[DFT-PBEsol] amorphous SiO2 with 4.1 Si-CH3 per nm², band of the umbrella of CH3 bonded to Si (6 modes per cell), slab model with a cell area of 1.5 nm² (remark: not checked against measurements; one small patch, and a learned potential made the glass): surface-normal component of the infrared intensity per cell = 63 km/mol
[LAK on r2SCAN geometries] amorphous InGaZnO4 (cooled at 3 K/ps), O atom (bonded to 3 In and 1 Ga at 1.88 to 2.31 Å), defect-free, quenched sample 5 (remark: such values missed their lab check; a learned potential made the glass): electric quadrupole coupling constant C_Q of the O-17 nucleus = 2.68 MHz
[PBE0-D3(BJ)//ωB97X-D3(BJ)] gas-phase ion-pair formation e⁻ + InMe(OEt) → InMe⁺ + OEt⁻ + e⁻ (remark: not checked against measurements): thermochemical threshold E_th(0 K) = 7.57 eV
[LDA on r2SCAN+rVV10 geometries] freestanding ZnO thin film with (0001) orientation and 3 cation layers derived from the wurtzite structure (P63mc), (2×2) cell, F⁻(ads) on the + face, H⁺(ads) on the − face, 2 of each per 36 Å² (remark: not checked against measurements; rough, as the bare film leaves this phase): reaction energy relative to the bare film per pair of charges added to the surfaces, with uptake of HF (negative if favorable) = -1.321 eV
[TASK] 1:1:2 amorphous In-Ga-Zn oxide (In:Ga:Zn atomic ratio) (remark: a learned potential made the glass; this method's gaps are too narrow, to judge by measurements; larger cells give narrower gaps): theoretical electronic band gap, tail states included = 2.32 eV
[scalar-relativistic Hartree-Fock] single gas-phase pair of neutral He and Co atoms, lowest electronic state found, relative to the separated-atom limit (remark: not checked against measurements): interatomic potential at 1.2 Å = 5.988 eV, interatomic potential at 1.3 Å = 4.327 eV, interatomic potential at 1.4 Å = 3.219 eV, interatomic potential at 1.5 Å = 2.474 eV, interatomic potential at 1.6 Å = 1.951 eV, interatomic potential at 1.8 Å = 1.274 eV
[r2SCAN on HSE06 geometries] diamond cubic Si (space group Fd-3m, #227), yttrium interstitial (Y_i), charge +2, spin 1/2, about C3v symmetry, nucleus: Si with 4 Si at 2.33 to 2.54 Å and 1 Y at 2.87 Å, 2.87 Å from the atom with the most spin, mean of 3 alike (remark: the isotropic part lacks core polarization): isotropic hyperfine interaction with the ²⁹Si nucleus = -10.6 MHz, ²⁹Si anisotropic hyperfine parameter b (with A∥ = a + 2b) = -8.87 MHz
[optB86b-vdW on r2SCAN geometries] TaSi2 (space group P6222), Ru on Si's site (remark: not checked against measurements): Ru impurity formation energy, referenced to bulk Ru and bulk Si = 1.42 eV